Q: What does r²SCAN give for Sr2PtAu (Amm2)?
A: The elastic constant (C44) is 22.0 GPa, the elastic constant (C55) is 28.8 GPa and the elastic constant (C66) is 31.5 GPa.

Task: estimate the r²SCAN+rVV10 result for C7H3F3O2 (P21/c).
Answer: volume 10.0 Å³ per atom

Q: What does r²SCAN give for Y2Mg3Pt4 (P2_1/c)?
A: The states at the Fermi level is 0.37 per eV per atom.

Q: What does r²SCAN give for Sc4Si3 (I-43d)?
A: The shear modulus is 56.6 GPa, the Young's modulus is 140 GPa, the Poisson ratio is 0.24, the density is 3.19 g/cm³, the hydrostatic bulk modulus is 89.3 GPa and the universal anisotropy index is 0.27.